DFT results

La2NiSb in #62 / r2SCAN+rVV10 / density of states at the Fermi energy: 0.29 per eV per atom
Ag4Ba2Ge3Mg in #115 / DFT (r2SCAN) / density of states at the Fermi energy: 0.39 per eV per atom
Co2Hf2Sc in #127 / DFT (r2SCAN) / density of states at the Fermi energy: 0.93 per eV per atom
Sc2Y3 in #166 / DFT (r2SCAN) / density of states at the Fermi energy: 1.12 per eV per atom
CuFe2Pd8 in #12 / DFT (r2SCAN) / density of states at the Fermi energy: 0.61 per eV per atom
ordered YTe0.8Se0.2 in #139 / r2SCAN+rVV10 / density of states at the Fermi energy: 0.45 per eV per atom
ordered Nb3In0.5Al0.5 in #200 / DFT (r2SCAN) / density of states at the Fermi energy: 1.37 per eV per atom
Au3Ca2Sb in #25 / DFT (r2SCAN) / density of states at the Fermi energy: 0.35 per eV per atom
Co2Rh7 in #162 / DFT (r2SCAN) / density of states at the Fermi energy: 1.05 per eV per atom
Au4Sr3Zn4 in #71 / DFT (r2SCAN) / density of states at the Fermi energy: 0.49 per eV per atom
Fe3Mn in #139 / DFT (r2SCAN) / density of states at the Fermi energy: 0.63 per eV per atom
SrMgPd in P4/nmm / DFT (r2SCAN) / density of states at the Fermi energy: 0.36 per eV per atom
LaRhCuGa2 in I-4m2 / DFT (r2SCAN) / density of states at the Fermi energy: 0.95 per eV per atom
Ca2Mg3Ga2 in C2/m / DFT (r2SCAN) / density of states at the Fermi energy: 0.51 per eV per atom
Ni3Ga7 in Im-3m / DFT (r2SCAN) / density of states at the Fermi energy: 0.21 per eV per atom
ScY3 in #187 / DFT (r2SCAN) / density of states at the Fermi energy: 0.79 per eV per atom
MnN6Zr5 in #12 / DFT (r2SCAN) / density of states at the Fermi energy: 0.29 per eV per atom
Co7La12Zr in #148 / DFT (r2SCAN) / density of states at the Fermi energy: 0.99 per eV per atom
Cs2Pd2Se4U in #12 / r2SCAN+rVV10 / density of states at the Fermi energy: 0.63 per eV per atom
Ga2Y in #191 / DFT (r2SCAN) / density of states at the Fermi energy: 0.36 per eV per atom
Al3Pd2Ti3 in #47 / DFT (r2SCAN) / density of states at the Fermi energy: 0.54 per eV per atom
ordered YGa0.5Al0.5 in #225 / DFT (r2SCAN) / density of states at the Fermi energy: 0.37 per eV per atom
La12Ru6Sn in #204 / DFT (r2SCAN) / density of states at the Fermi energy: 0.96 per eV per atom
V2AuSn in I4/mmm / DFT (r2SCAN) / density of states at the Fermi energy: 0.43 per eV per atom